* aqueous conversion of [Ce(NO3)(OH)(H2O)6]⁺ (distorted tricapped trigonal prismatic, doublet, ligand bound by 2 O) to [Ce(NO3)(OH)(H2O)4]⁺ (pentagonal bipyramidal, doublet, ligand bound by 2 O), balanced by liquid water; ligand, in any protonation state: nitrate: r²SCAN-D4/SMD//B3LYP-D4 with no outer waters (remark: not checked against measurements; Ce's f orbital was held fixed, which can move it by several kJ/mol) standard Gibbs energy difference (products − reactants) at 25 °C 14.3 kJ/mol
* the aqueous conversion of [In(C4H4O6)(H2O)4]⁺ (octahedral, singlet, ligand bound by 1 alcohol O and 1 carboxyl O, protonated at alcohol O and carboxyl O) to [In(C4H5O6)(OH)(H2O)4]⁺ (octahedral, singlet, ligand bound by 1 carboxyl O, protonated at alcohol O ×2 and carboxyl O), balanced by liquid water; ligand, in any protonation state: L-tartrate: ωB97M-V/SMD//B3LYP-D4 with no outer waters (remark: not checked against measurements) standard Gibbs energy difference (products − reactants) at 25 °C 11.8 kJ/mol
* aqueous conversion of [Ta(C3H7NO2)(OH)5] (octahedral, singlet, ligand bound by 1 carboxyl O, protonated at amine N) to [Ta(C3H6NO2)(OH)4] (octahedral, singlet, ligand bound by 1 amine N and 1 carboxyl O), balanced by liquid water; ligand, in any protonation state: β-alaninate: ωB97M-V/SMD//B3LYP-D4 with no outer waters (remark: not checked against measurements) standard Gibbs energy difference (products − reactants) at 25 °C -9.6 kJ/mol
* aqueous conversion of [Sc(H2PO4)(H2O)5]²⁺ (octahedral, singlet, ligand bound by 1 phosphoryl O, protonated at phosphoryl O ×2) to [Sc(H2PO4)(H2O)7]²⁺ (dodecahedral, singlet, ligand bound by 1 phosphoryl O, protonated at phosphoryl O ×2), balanced by liquid water; ligand, in any protonation state: phosphate: ωB97M-V/SMD//B3LYP-D4 with no outer waters (remark: not checked against measurements) standard Gibbs energy difference (products − reactants) at 25 °C 20.4 kJ/mol
* aqueous conversion of [Ba(C5H7O2)(H2O)7]⁺ (distorted tricapped trigonal prismatic, singlet, ligand bound by 2 carbonyl O) to [Ba(C5H7O2)(H2O)6]⁺ (dodecahedral, singlet, ligand bound by 2 carbonyl O), balanced by liquid water; ligand, in any protonation state: acetylacetonate: LC-ωPBE-D3(BJ)/SMD//B3LYP-D4 with no outer waters (remark: not checked against measurements) standard Gibbs energy difference (products − reactants) at 25 °C -3.2 kJ/mol
* aqueous conversion of [MoO3(C2H3O2)(C2H4O2)]⁻ (octahedral, singlet, ligand bound by 3 carboxyl O, protonated at carboxyl O) to [MoO2(C2H3O2)2(OH)(H2O)]⁻ (octahedral, singlet, ligand bound by 2 carboxyl O), balanced by liquid water; ligand, in any protonation state: acetate: ωB97M-V/SMD//B3LYP-D4 with 12 explicit outer waters and a learned potential's vibrations (remark: not checked against measurements; unsure by about 10 kJ/mol) standard Gibbs energy difference (products − reactants) at 25 °C 7.0 kJ/mol
* aqueous conversion of [Sc(OH)2(H2O)4]⁺ (octahedral, singlet) to [Sc(OH)2(H2O)5]⁺ (pentagonal bipyramidal, singlet), H₂O(l) used to balance the equation: r²SCAN-D4/SMD//B3LYP-D4 with no outer waters (remark: not checked against measurements; a structure keeps a stray imaginary mode) standard Gibbs energy difference (products − reactants) at 25 °C 19.3 kJ/mol
* aqueous conversion of [Mn(C3H2O4)(H2O)4] (octahedral, sextet, ligand bound by 2 carboxyl O) to [Mn(C3H2O4)(H2O)3] (trigonal bipyramidal, sextet, ligand bound by 2 carboxyl O), balanced by liquid water; ligand, in any protonation state: malonate: LC-ωPBE-D3(BJ)/SMD//B3LYP-D4 with no outer waters (remark: not checked against measurements) standard Gibbs energy difference (products − reactants) at 25 °C 3.0 kJ/mol